NbNiCu2 [P4mm]
functional: r2SCAN
softest optical mode frequency at q = 0 (negative if unstable): 146.4 cm-1

SnCaF₆ [#225], P = 4 GPa
functional: SG4
static relative permittivity: 4.9

MgLiKTe₂ [#156]
functional: PBEsol
elastic stiffness coefficient c13: 12.37 GPa
elastic stiffness coefficient c33: 36.65 GPa
elastic stiffness coefficient c44: 13.96 GPa
Poisson's ratio (Voigt–Reuss–Hill average): 0.258
isotropic aggregate VP: 3.428 km s⁻¹
speed of sound (shear waves, polycrystal): 1.956 km s⁻¹

Ti2Cu3Ga [R-3m]
functional: HSE06
near-Fermi-level density of states (DOS, window half-width ≈ 0.2 eV): 0.391 states/eV per atom
spin polarization P close to the Fermi level: -16.33 %
largest atomic spin magnetic moment: 1.313 μ_B

HfSn2PtS8 [C2/m], +3% biaxial strain in the (100) plane
functional: HSE06
calculated E_gap: 1.54 eV

ordered Ta₀.₄Nb₀.₆N [#187]
functional: PET-OMat-S (machine-learned potential)
bulk modulus K: 328 GPa

Zr2N2Te [P63/mmc]
functional: r²SCAN-L
formation energy: -1.60 eV per atom

LaKGe₂O₆ [#44]
functional: BEEF-vdW
effective mass of electrons: 0.47 mₑ

AgTlGeF6 [P312]
functional: SevenNet-0 (machine-learned potential)
elastic stiffness coefficient c44: 6.77 GPa
Poisson's ratio (Voigt–Reuss–Hill average): 0.397
isotropic aggregate VP: 2.369 km s⁻¹
speed of sound (shear waves, polycrystal): 0.978 km s⁻¹
θD^el: 123.3 K

Nb₂BaNaO₆ [#123]
functional: WC
near-Fermi-level density of states (DOS, window half-width ≈ 0.2 eV): 0.179 states/eV per atom

PdNiGa2 [P4/mmm]
functional: HSE06
near-Fermi-level density of states (DOS, window half-width ≈ 0.2 eV): 0.290 states/eV per atom
average Fermi velocity: 9.331 10⁵ m/s

BaAgZn2Ga [Imm2], at 2 GPa
functional: r2SCAN
softest optical mode frequency at q = 0 (negative if unstable): 41.97 cm-1